r²SCAN predicts that a dilute Co solute in Y2BiO2 (space group I4/mmm) (remark: it replaces Bi) has a solution energy E_sol at solute saturation of 2.28 eV, a relaxation volume ΔV_rel of 8.3 Å³ per solute atom and a μ_solute of 2.0 μB. r²SCAN predicts that a dilute Al impurity in AgCu4Zr (space group F-43m) (remark: it replaces Cu) has a solution energy E_sol at solute saturation of 0.09 eV and a relaxation volume ΔV_rel of 3.1 Å³ per solute atom. r²SCAN predicts that a dilute Zn solute in Sr2AuN (space group Cmcm) (remark: it replaces Au) has a solution energy E_sol at solute saturation of 0.86 eV and a relaxation volume ΔV_rel of 3.1 Å³ per solute atom. r²SCAN gives a dilute Y_{Mo} center in beta-Mo2N a solution energy E_sol at solute saturation of 2.03 eV and a relaxation volume ΔV_rel of 8.5 Å³ per solute atom. r²SCAN gives a dilute Al impurity in FeDyC2 (space group Amm2) (remark: it replaces Fe) a solution energy E_sol at solute saturation of 1.30 eV and a relaxation volume ΔV_rel of 2.5 Å³ per solute atom. r²SCAN predicts that a dilute Cu solute in beta-V2N (space group P-31m) (remark: it replaces V) has a solution energy E_sol at solute saturation of 2.20 eV and a relaxation volume ΔV_rel of 0.6 Å³ per solute atom. r²SCAN predicts that a dilute W impurity in L10 PtNi (remark: it replaces Ni) has a solution energy E_sol at solute saturation of 0.00 eV, a relaxation volume ΔV_rel of 5.1 Å³ per solute atom and a μ_solute of -0.1 μB. r²SCAN gives a dilute Ru impurity in C49 TiSi2 (space group Cmcm) (remark: it replaces Si) a solution energy E_sol at solute saturation of 1.66 eV and a relaxation volume ΔV_rel of 2.6 Å³ per solute atom. r²SCAN predicts that a dilute Mn solute in Pd16S7 (space group I-43m) (remark: it replaces Pd) has a solution energy E_sol at solute saturation of -0.07 eV, a relaxation volume ΔV_rel of 1.4 Å³ per solute atom and a μ_solute of 4.2 μB. r²SCAN gives a dilute Si impurity in Al2Mo3C (space group P4_132) (remark: it replaces Al) a solution energy E_sol at solute saturation of 0.57 eV and a relaxation volume ΔV_rel of -1.9 Å³ per solute atom. r²SCAN gives a dilute Al impurity in YSi2 (space group P6/mmm) (remark: it replaces Si) a solution energy E_sol at solute saturation of -0.15 eV, a relaxation volume ΔV_rel of 4.1 Å³ per solute atom and a vacancy–solute binding energy at the most strongly binding neighbor site of -0.23 eV. r²SCAN gives a dilute Mn solute in CrNb4S8 (space group P63/mmc) (remark: it replaces Cr) a solution energy E_sol at solute saturation of 0.12 eV, a relaxation volume ΔV_rel of 4.7 Å³ per solute atom and a μ_solute of 4.0 μB.